Computed values

1. vanadium-doped R3m InGaZnO₄ with a dopant concentration of 1.4×10²¹ cm⁻³ (11.1% of the indium sites), crystal with Ga and Zn in separate layers, periodic array of neutral dopants, at the undoped r2SCAN lattice, site symmetry m, no spin-orbit coupling: TASK on r²SCAN geometries (remark: not checked against measurements; another form is close in energy, and other methods may prefer it; the relaxation didn't fully converge) mean energy of the second-lowest majority-spin V d level in the conduction band relative to the VBM 5.13 eV, bottom of the second-lowest majority-spin V d level in the conduction band above the valence band edge 4.92 eV, upper edge of the second-lowest majority-spin V d resonance in the conduction band relative to the VBM 5.29 eV, occupation of the second-lowest resonant V d level in the conduction band, spin-majority channel 0.0 %, V weight of the second-lowest majority-spin V d level in the CB 63 %